HSE06 on r2SCAN+rVV10 geometries gives a vacuum-separated HfO2 (010) slab containing 6 cation planes and constructed from the non-centrosymmetric orthorhombic structure (space group Pca2_1) (polar axis c, with 3 H2O taken up on each face per 26 Å² cell) (remark: not checked against measurements; some molecules are loosely bound and turn easily; sensitive to the arrangement of H) an absolute vacuum-level difference between the two surfaces of 0.04 eV and an IE shift vs. bare film (from bulk Ev, avg. of both faces) of -1.36 eV.